crystal & experiment & theory & result \\
\hline
rock-salt RbBr & band gap = 7.7 eV (single crystal) & r²SCANh & calculated minimum direct energy gap 5.52 eV \\
NaVSi$_2$O$_6$ pyroxene & - & HSE06+D3 & spin magnetic moment μ$_S$ on the vanadium atom 1.50 μ_B \\